Compound, Symmetry, Case, Functional, Result
Mg2ScPd2, "C2/m, No. 12", "uniaxial ε_[001] = +1.6%, ε⊥ = 0", PBEsol, mean NN distance 2.745 Å; shortest center-to-vertex distance in the Mg coordination polyhedron 2.730 Å; first-shell Mg bond distance (max.) 3.407 Å
ScTiN, "P-6m2, No. 187", in the ScZrN lattice, r²SCAN, mean NN distance 2.362 Å; average Ti-site bond length (first coordination sphere) 2.973 Å